Simulation summary

With rev-vdW-DF2, we obtain for a bilayer of GaSe-type Ga2SSe (Se-Ga-Ga-S from the bottom) on ZrS2 midway between AbC AccA and AbC BaaB stacking (sites lettered from the bottom, anions in capitals, strained to a common lattice) (remark: not checked against measurements) a ΔV (top vacuum − bottom vacuum) of -168.8 mV.

Calculations on the AbC AcB structure of the antiparallel (AP) bilayer with CdCl₂ above SnSe₂ (sites lettered from the bottom, anions in capitals, strained to a common lattice) with HSE06-D3(BJ) on r²SCAN+rVV10 geometries (remark: not checked against measurements) yield a ΔV (top vacuum − bottom vacuum) of 60.1 mV.

Calculations on a bilayer of boron phosphide on WSSe (Se-W-S from the bottom) in AbA Cb stacking (sites lettered from the bottom, anions in capitals, strained to a common lattice) with HSE06-D3(BJ) on r²SCAN+rVV10 geometries (remark: not checked against measurements) yield a ΔV (top vacuum − bottom vacuum) of -566.0 mV.

With optB86b-vdW, we obtain for a bilayer of GaSe-type Ga2SSe (S-Ga-Ga-Se from the bottom) on GaSe in AbbA AccA stacking (sites lettered from the bottom, anions in capitals, strained to a common lattice) (remark: not checked against measurements) a ΔV (top vacuum − bottom vacuum) of 281.5 mV.

With optB86b-vdW, we obtain for a parallel bilayer of CdI2-type ZnBr2 on ZrS2 midway between AbC AbC and AbC BcA stacking (sites lettered from the bottom, anions in capitals, strained to a common lattice) (remark: not checked against measurements) a ΔV (top vacuum − bottom vacuum) of 94.1 mV.

Calculations on a bilayer of PtSSe (S-Pt-Se from the bottom) on GaS in AbbA BcA stacking (sites lettered from the bottom, anions in capitals, strained to a common lattice) with rev-vdW-DF2 (remark: not checked against measurements) yield a ΔV (top vacuum − bottom vacuum) of 457.8 mV, an ω_shear (rigid layers) of 18.6 cm^-1 and a rigid-layer breathing mode frequency of 28.8 cm^-1.

Calculations on a bilayer of H-MoSTe (S-Mo-Te from the bottom) in AbA AcA stacking (sites lettered from the bottom, anions in capitals) with optB86b-vdW (remark: not checked against measurements; rough, as the gap is nearly or fully closed) yield a ΔV (top vacuum − bottom vacuum) of 2581.0 mV.

Calculations on the AbBcA BaCcB configuration of double-layer Al₂Se₃ (α-In₂Se₃ structure type, outer cations tetrahedral, inner cations octahedral) (sites lettered from the bottom, anions in capitals) with optB86b-vdW (remark: not checked against measurements) yield a ΔV (top vacuum − bottom vacuum) of 24.4 mV, an ω_shear (rigid layers) of 13.6 cm^-1, a rigid-layer breathing mode frequency of 26.1 cm^-1 and an electrostatic potential offset Δφ of the upper layer relative to the lower (averaged over atomic positions) of 21.5 mV.

Calculations on a parallel bilayer of GaSe-type AlSe on GaSe in AbbA AbbA stacking (sites lettered from the bottom, anions in capitals, strained to a common lattice) with optB86b-vdW (remark: not checked against measurements) yield a ΔV (top vacuum − bottom vacuum) of 18.0 mV.

Calculations on a bilayer of H-WSTe (S-W-Te from the bottom) midway between AbA BaB and AbA CbC stacking (sites lettered from the bottom, anions in capitals) with rev-vdW-DF2 (remark: not checked against measurements; rough, as the gap is nearly or fully closed) yield a ΔV (top vacuum − bottom vacuum) of 2575.9 mV.

Calculations on the AbC BaC structure of the antiparallel (AP) bilayer with CdCl₂ above ZrSe₂ (sites lettered from the bottom, anions in capitals, strained to a common lattice) with rev-vdW-DF2 (remark: not checked against measurements) yield a ΔV (top vacuum − bottom vacuum) of 28.8 mV, an ω_shear (rigid layers) of 13.0 cm^-1 and a rigid-layer breathing mode frequency of 30.8 cm^-1.

With rev-vdW-DF2, we obtain for a bilayer of GaSe-type Ga2SSe (S-Ga-Ga-Se from the bottom) on GaS midway between AbbA BaaB and AbbA CbbC stacking (sites lettered from the bottom, anions in capitals, strained to a common lattice) (remark: not checked against measurements) a ΔV (top vacuum − bottom vacuum) of 249.5 mV.

Calculations on a 5-layer stack of H-MoTe2 in AbA CaC BcB CaC AbA stacking (sites lettered from the bottom, anions in capitals) with HSE06-D3(BJ) on r²SCAN+rVV10 geometries (remark: not checked against measurements) yield a ΔV (top vacuum − bottom vacuum) of 0.0 mV and an out-of-plane 2D polarization (positive upward) of 0.000 pC/m.

With HSE06-D3(BJ) on r²SCAN+rVV10 geometries, we obtain for antiparallel bilayer CdI₂ with AbC AcB stacking (sites lettered from the bottom, anions in capitals) (remark: not checked against measurements) a ΔV (top vacuum − bottom vacuum) of 3.2 mV.

Calculations on MgCl₂ stacked on PtSe₂ in parallel orientation, AbC CaB registry (sites lettered from the bottom, anions in capitals, strained to a common lattice) with rev-vdW-DF2 (remark: not checked against measurements) yield a ΔV (top vacuum − bottom vacuum) of 110.3 mV.

Calculations on a bilayer of BiTeBr (Te-Bi-Br from the bottom) in AbC BcA stacking (sites lettered from the bottom, anions in capitals) with HSE06-D3(BJ) on r²SCAN+rVV10 geometries (remark: not checked against measurements) yield a ΔV (top vacuum − bottom vacuum) of -1701.0 mV.

Calculations on a parallel bilayer of GaSe-type AlS on HfS2 midway between AbC AbbA and AbC BccB stacking (sites lettered from the bottom, anions in capitals, strained to a common lattice) with HSE06-D3(BJ) on r²SCAN+rVV10 geometries (remark: not checked against measurements) yield a ΔV (top vacuum − bottom vacuum) of 26.7 mV.

Calculations on the AbC AcB structure of the antiparallel (AP) bilayer with CdCl₂ above HfSe₂ (sites lettered from the bottom, anions in capitals, strained to a common lattice) with optB86b-vdW (remark: not checked against measurements) yield a ΔV (top vacuum − bottom vacuum) of 59.8 mV, an ω_shear (rigid layers) of 14.8 cm^-1 and a rigid-layer breathing mode frequency of 29.6 cm^-1.

With HSE06-D3(BJ) on r²SCAN+rVV10 geometries, we obtain for ZrSSe on ZrS₂ with the S plane at the interface (S-Zr-Se upward), AbC AbC stacking (sites lettered from the bottom, anions in capitals, strained to a common lattice) (remark: not checked against measurements) a ΔV (top vacuum − bottom vacuum) of -41.6 mV.